{"compound": "single-silanol-terminated (101) surface of α-cristobalite SiO₂ with a hydroxyl density of 4.9 nm⁻²", "system": "etch step (*CH2)Si(CH3)3 + H2O(g) → *CH3 + Si(CH3)3(OH)(g) (H2O breaking the last Si-C back bond), lateral cell size: 1.63 nm²", "method": "HSE06-D3(BJ)//r2SCAN+rVV10", "E_LUMO − E_vac of the slab (after the step, any gaseous product desorbed) [eV]": -1.27}
{"compound": "Si(111), with one OH on each top Si atom", "system": "reaction O-H* + InMe3 → O-InMe2* + CH4 (first ligand exchange), computational cell spanning 1.15 nm^2", "method": "r2SCAN+rVV10", "remark": "its k-points omit Γ, so the gap may be too wide", "vacuum-referenced LUMO level of the slab after the step and desorption of any gaseous product [eV]": -3.17}